Computed values

According to rev-vdW-DF2, CF adsorbed on Ru(0001) precovered with 5.9 I per nm² (1.02 nm² cell) has a total net Bader charge summed over the adsorbate atoms of -0.54 e, a change in work function due to adsorption of 0.12 eV and a highest-frequency harmonic mode of the adsorbate of 1035 cm^-1.

At the r2SCAN level, an O atom (bonded to 2 In and 1 Ga; to 1 In and 2 Ga without the defect; 2.79 Å from the defect) at interstitial H (charge +1; as a hydroxyl; nearest metals In at 2.6 Å, In at 2.7 Å, In at 2.7 Å, Ga at 2.8 Å and In at 3.0 Å) in amorphous In-Ga-Zn oxide (In:Ga:Zn = 3:2:1) (remark: such values missed their lab check; a learned potential made the glass) shows a ¹⁷O QCC (C_Q) of 4.86 MHz and a η (EFG) of 0.14.

According to r2SCAN, an O atom (bonded to 2 Ga and 1 Zn; to 2 Ga and 2 Zn without the defect; 3.75 Å from the defect) at an O vacancy (charge +2; the missing O was bonded to 1 Ga and 3 Zn; nearest metals Zn at 2.2 Å, Ga at 2.3 Å, Zn at 2.5 Å, Zn at 2.6 Å and Ga at 3.1 Å) in amorphous 1:3:6 indium-gallium-zinc oxide (remark: such values missed their lab check; a learned potential made the glass; includes a lasting rearrangement of the glass) has a ¹⁷O QCC (C_Q) of 3.99 MHz and a η (EFG) of 0.55.

According to ωB97M-V/SMD//B3LYP-D4 with no outer waters and a literature proton hydration energy, the aqueous equilibrium [La(C6H5O2)(H2O)8]²⁺ ⇌ [La(C6H4O2)(H2O)7]⁺ + H2O + H⁺ (ligand, in any protonation state: catecholate) (remark: this method missed its lab check; the method's mean absolute error on like measurements is 4.1 log units) has a negative base-10 logarithm of the acid dissociation constant at 25 °C of 5.0 and a standard-state reaction Gibbs free energy (25 °C) of 28.7 kJ mol⁻¹.

At the ωB97M-V//ωB97X-D3(BJ) level, the gas-phase pre-insertion complex of BBr3 and GeH2 leading to BBr2GeH2Br (2S+1 = 1) (remark: not checked against measurements) shows a 298 K enthalpy referenced to the isolated reactants of -92.7 kJ mol⁻¹.

According to ωB97M-V/SMD//B3LYP-D4, H3O⁺-mediated Si–O bond hydrolysis in Si(OH)2F–OSi(OH)3 (SiO2 cluster model) in aqueous solution (1 M etchant, 6 more waters treated explicitly, associative channel) (remark: this method missed its lab check; probably too high, as the hydronium must stay beside the bond) has a ΔG_PC relative to isolated reactants (T = 25 °C) of 28.1 kJ mol⁻¹.

According to r2SCAN, an added Ga atom in ZrB2 (space group P6/mmm, #191) (occupying a B site after displacing its B atom) has a local magnetic moment on Ga of 0 Bohr magnetons, a defect relaxation volume of 23.6 Å^3, a minimum Ga-B distance of 2.04 angstrom and a minimum Ga-Zr distance of 2.63 angstrom.

At the r2SCAN level, an O atom (neighbours Ga at 1.84 Å (which has 4 O), Ga at 1.85 Å (4 O), In at 2.25 Å (6 O); 2.57 Å from the defect) at interstitial H (charge -1; as H on metal; nearest metals Ga at 1.5 Å, Ga at 2.4 Å, Ga at 2.8 Å, Ga at 3.1 Å and Ga at 3.3 Å) in amorphous 2:3:1 indium-gallium-zinc oxide (remark: not checked against measurements; a learned potential made the glass; usually not the lowest form at this charge; includes a lasting rearrangement of the glass; without the cell's charged background, about 0.2 eV higher per unit of positive charge; with the core hole its sign may differ) shows an initial-state O 1s core-level binding energy shift relative to the O average in the defect-free film of -0.31 eV and an initial-state oxygen 1s core-electron binding energy minus that of the same atom without the defect of -1.06 eV.

According to HSE06 (partly with r2SCAN force constants) + T-matrix and Boltzmann transport, a Na atom occupying a Ga lattice site (NaGa) in beta-Ga2O3 (space group C2/m, #12) (oct. Ga site, uncharged, defect conc. 1E20/cm³, cell edges a > c > b) (remark: the same calculation in r2SCAN missed its lab check; rough, as an atom is too loosely held to be harmonic) has a lattice thermal conductivity along the a axis at room temperature of 7.59 W m⁻¹ K⁻¹, a κ_L along b at room temperature of 12.5 W m⁻¹ K⁻¹ and a κ_ph (⊥ ab, T = 300 K) of 9.76 W m⁻¹ K⁻¹.

At the r2SCAN on r2SCAN+rVV10 geometries level, one HCl molecule in TiSi2O6 (amorphous) (lowest-energy site in one cell, centered 2.46 Å from the nearest atom of the pristine glass, shortest contact H–O 1.63 Å) (remark: not checked against measurements; a learned potential made the glass; for the intact gas, which may also react with the glass) shows an E(host + dissolved gas) − E(host) − E(free gas) of 0.02 eV.

At the optB88-vdW//rev-vdW-DF2 level, Ni(iPr-dad)2 adsorbed on Ni/Si-terminated NiSi(111) precovered with 3.9 Cl per nm² (1.54 nm² cell, iPr-dad: 1,4-diisopropyl-1,4-diazabutadiene) (remark: the same calculation in rev-vdW-DF2 missed its lab check on clean surfaces; includes a transfer of charge that depends on the cell, and is probably overstated; the search may have missed a lower arrangement of the layer; it binds differently on the clean surface) shows an adsorption energy relative to that on the clean surface (positive = destabilized) of 0.31 eV.

According to r2SCAN with a full core hole, an O atom (neighbours Ga at 1.92 Å (which has 4 O), In at 2.11 Å (5 O), In at 2.17 Å (5 O), In at 2.27 Å (6 O)) in amorphous 2:1:1 indium-gallium-zinc oxide (quenched, defect-free, sample ID 5, 1 eV broadening applied, energy calibrant: measured ZnO peak) (remark: not checked against measurements; a learned potential made the glass) has a σ_peak (O K-edge absorption, 1st of 2 peaks) of 1.25 Mb and an oxygen K-edge photoabsorption cross section at peak 2 of 2 of 0.64 Mb.